First-principles data

With r²SCAN+U, we obtain for Ba2Mn3O8 (C2/m) an elastic modulus c46 of 1.0 GPa.
Calculations on AuCu6Zn5 (Immm) with r²SCAN yield an elastic modulus c44 of 92.1 GPa, an elastic modulus c55 of 30.0 GPa and an elastic modulus c66 of 90.5 GPa.
Calculations on NaI·2H2O (P-1) with r²SCAN+rVV10 yield an elastic modulus c44 of 6.2 GPa, an elastic modulus c55 of 5.5 GPa, an elastic modulus c66 of 10.0 GPa, an elastic modulus c14 of 0.3 GPa, an elastic modulus c15 of 0.5 GPa and an elastic modulus c16 of 0.4 GPa.
With r²SCAN, we obtain for Ta5Mo4Fe (P4/mmm) an elastic modulus c11 of 386 GPa, an elastic modulus c12 of 151 GPa, an elastic modulus c13 of 155 GPa, an elastic modulus c33 of 393 GPa, an elastic modulus c44 of 61.4 GPa and an elastic modulus c66 of 68.5 GPa.
Calculations on Hf2N2O (P1) with r²SCAN yield an elastic modulus c44 of 107 GPa, an elastic modulus c55 of 104 GPa, an elastic modulus c66 of 105 GPa, an elastic modulus c14 of 0.4 GPa, an elastic modulus c15 of -1.0 GPa and an elastic modulus c16 of -0.9 GPa.
Calculations on Ca5Cu2Sn5 (Immm) with r²SCAN yield an elastic modulus c11 of 113 GPa, an elastic modulus c12 of 25.4 GPa, an elastic modulus c13 of 31.9 GPa, an elastic modulus c22 of 86.7 GPa, an elastic modulus c23 of 32.2 GPa and an elastic modulus c33 of 71.8 GPa.
With r²SCAN, we obtain for K3LuO8P2 (P21/m) an elastic modulus c11 of 90.8 GPa, an elastic modulus c12 of 18.2 GPa, an elastic modulus c13 of 31.9 GPa, an elastic modulus c22 of 137 GPa, an elastic modulus c23 of 45.4 GPa and an elastic modulus c33 of 158 GPa.
Calculations on IrSi (P21/c) with r²SCAN yield an elastic modulus c11 of 293 GPa, an elastic modulus c12 of 207 GPa, an elastic modulus c13 of 137 GPa, an elastic modulus c22 of 484 GPa, an elastic modulus c23 of 189 GPa and an elastic modulus c33 of 285 GPa.
Calculations on Cr2O13P4 (P21/c) with r²SCAN+U yield an elastic modulus c11 of 151 GPa, an elastic modulus c12 of 61.2 GPa, an elastic modulus c13 of 32.2 GPa, an elastic modulus c22 of 135 GPa, an elastic modulus c23 of 11.7 GPa and an elastic modulus c33 of 147 GPa.
Calculations on As2Sc3Se (Immm) with r²SCAN yield an elastic modulus c44 of 50.1 GPa, an elastic modulus c55 of 85.7 GPa and an elastic modulus c66 of 50.2 GPa.
With r²SCAN+rVV10, we obtain for C12H30IN6NaO6 (R-3) an elastic modulus c11 of 38.0 GPa, an elastic modulus c12 of 16.0 GPa, an elastic modulus c13 of 3.7 GPa, an elastic modulus c33 of 30.0 GPa, an elastic modulus c44 of 3.4 GPa and an elastic modulus c14 of 0.2 GPa.
Calculations on CrF3Ga (P-1) with r²SCAN+U+rVV10 yield an elastic modulus c24 of -7.4 GPa, an elastic modulus c25 of -2.9 GPa, an elastic modulus c26 of -1.3 GPa, an elastic modulus c34 of -0.4 GPa, an elastic modulus c35 of -10.9 GPa and an elastic modulus c36 of -3.7 GPa.